Simulation summary

[r2SCAN+rVV10] tetragonal Co3GeO4 in I-42m: net magnetization = 0.91 μB/atom
[BEEF-vdW] monoclinic HfSe6TiV in Cm: net magnetization = 0.14 μB/atom
[HLE17] monoclinic CuO8P2Sr2 in C2/m: net magnetization = 0.08 μB/atom
[DFT (r2SCAN)] rhombohedral Co4NiS8V in R3m: net magnetization = 0.21 μB/atom